CrB-type VB (Cmcm) was studied in RPBE (remark: not checked against measurements), where its ballistic conductance per unit area across the (111) plane equals 0.543 ×10¹⁵ S/m² and its orientation-averaged ballistic conductance per unit area equals 0.563 ×10¹⁵ S/m². Within ωB97M-V/SMD//B3LYP-D4, SiF<sub>3</sub>–OSiH<sub>3</sub> + H2O (aqueous Si–O cleavage assisted by H<sub>2</sub>SO<sub>4</sub>, SiO<sub>2</sub> cluster model) (explicit solvation by 3 extra waters, 1 molar etchant in preassociated form, associative channel) (remark: this method missed its lab check) is found to have a complexation free energy at 25 °C (reactant complex minus separated reactants) of 26.7 kJ mol⁻¹, a ΔG<sub>TS1</sub> relative to the sum of the isolated reactants (Si–O bond making, T = 25 °C) of 45.2 kJ mol⁻¹, a relative Gibbs energy of intermediate 1 (adduct, 25 °C, separated reactants = 0) of 27.3 kJ mol⁻¹, a G<sub>rel</sub> of intermediate 2 (adduct, 25 °C, reference: reactants at infinite separation) of 39.6 kJ mol⁻¹, a free energy of the H-transfer transition state TS3 relative to the isolated reactants at 25 °C of 45.8 kJ mol⁻¹ and a G(INT3, adduct) − G(separated reactants) at 25 °C of 36.9 kJ mol⁻¹. Within CCSD(T)//ωB97X-D3(BJ), the electron-impact fragmentation of NiHBr gas into the cation NiH⁺ and the atomic anion Br⁻ (remark: not checked against measurements) is found to have a thermochemical threshold E<sub>th</sub>(0 K) of 8.13 eV. the SiClCH3* fragmentation step giving CH3* + SiCl* on an Co(0001) slab was studied in r2SCAN+rVV10//rev-vdW-DF2 (remark: the same calculation in rev-vdW-DF2 missed its lab check), where its reaction barrier measured from the adsorbed reactant equals 1.01 eV.